Calculated properties

1. 4H-SiC (P63mc), Pd on Si's site, 4H polytype, hexagonal (h) Si site, charge -1, 3 unpaired electrons: DFT (PBEsol) (remark: its small supercell probably lowers the symmetry; from a small supercell, whose images affect the defect strongly) Pd self-force constant along the softest principal axis 13.1 eV/Å², intermediate principal value of the onsite force-constant tensor Φii of the palladium atom 13.3 eV/Å², Pd self-force constant along the stiffest principal axis 13.6 eV/Å²